DFT results

gas-phase reaction ZnMe(OtBu) → Zn(OtBu) + Me / ωB97M-V//PBE0-D3(BJ) (remark: this method missed its lab check) / reaction enthalpy for bond cleavage at 298 K 319.4 kJ mol⁻¹ / reaction Gibbs free energy at 298 K and 1 bar 277 kJ mol⁻¹ / reaction Gibbs free energy at 500 K and 1 bar 246 kJ mol⁻¹ / reaction Gibbs free energy at 700 K and 1 bar 215 kJ mol⁻¹
cleavage of the Zr–O bond of the zirconium silicate cluster model Zr(OH)3-OSi(OH)3 by HF2⁻ in water, 3 additional explicit waters, etchant concentration 1 mol/L, via initial coordination of the entering group to the metal / ωB97M-V/SMD//B3LYP-D4 (remark: this method missed its lab check; the change with temperature is unreliable; the metal has fewer neighbors than in many solids, so may react far more easily than its film; the metal may hold too few waters; ωB97M-V's barriers on metals are below measured ones; forms with a further bridge, which can be much lower, were left out) / Gibbs free energy barrier at 80 °C (largest rise from the reactants or any preceding minimum) 55.6 kJ mol⁻¹ / log10 of the per-bond transition state theory rate in s⁻¹ at 80 °C in 1 M etchant 4.6